DFT results

Q: What does r2SCAN+rVV10 give for a C atom (in a molecule with no bond to the surface; bonded to H and 2 N; C-N 1.32 to 1.36 Å) of intact adsorbed 1,2,4-triazole on α-cristobalite SiO2(101) surface with 4.9 single silanol groups per nm² (surface concentration Γ = 0.61 nm⁻²)?
A: The carbon–hydrogen bond length is 1.08 Å and the height above the topmost non-hydrogen atom of the adsorbate-free surface is 1.5 Å.

Task: estimate the r2SCAN+rVV10 result for a C atom (in C4H10N; bonded to 3 H and C; one of 3 alike) of reacted SiH2(NHtBu)2 (split into C4H12NSi (on Hf and O) and C4H10N (on Hf)) on bare monoclinic HfO2(-111) (coverage 0.76 per nm²) (remark: other products may be lower).
Answer: carbon–hydrogen bond length 1.09 Å, internuclear distance of the carbon-carbon bond 1.53 Å and height above the topmost non-hydrogen atom of the adsorbate-free surface 3.1 Å

Q: What does r2SCAN+rVV10 give for a C atom (bonded to H, O and C, and to Ru of the surface) of intact adsorbed benzaldehyde on Ru(0001)-p(2×2)-O (θ = 1/4, hcp sites) (surface concentration Γ = 0.99 nm⁻²) (remark: a bond of the surface opens)?
A: The carbon–hydrogen bond length is 1.09 Å, the carbon–oxygen bond length is 1.32 Å, the internuclear distance of the carbon-carbon bond is 1.44 Å, the length of the C-Ru bond to the substrate is 2.35 Å and the height above the topmost non-hydrogen atom of the adsorbate-free surface is 1.0 Å.